Computed values

We ran PBEsol on HSE06 geometries on C on Si's site (charge +1; spin moment 1 μB; 2.3 Å into the 4H-SiC from the interface; nearest its centre are C at 0.0 Å, C at 1.5 Å and C at 1.5 Å) in a stack of heterostructure of SiO2 on 4H-SiC with (1-100) substrate orientation (remark: atoms' shifts narrowly missed their lab check; one small model of the interface) and found that its initial-state C 1s core-electron binding energy shift (ΔCEBE) induced by the defect on one atom lying 1.5 Å from its centre, the lower in value of 2 classes at that radius is 1.47 eV, its defect-induced initial-state C 1s binding-energy shift for one atom 1.5 Å from the defect center (higher-valued of 2 site types at that distance) is 1.53 eV, its defect-induced initial-state ΔEB(C 1s) for one atom at a distance of 1.6 Å from the defect center is 1.45 eV, its defect-induced initial-state ΔEB(Si 2p) for one atom at a distance of 2.7 Å from the defect center is 0.64 eV, its defect-induced initial-state Si 2p binding-energy shift for one atom 2.8 Å from the defect center (3rd highest value among 3 site types at that distance) is 0.41 eV and its defect-induced Si 2p XPS binding energy shift in the initial-state approximation for an atom located 2.8 Å from the center of the defect, ranked 2nd of the 3 types there in descending order of value is 0.52 eV.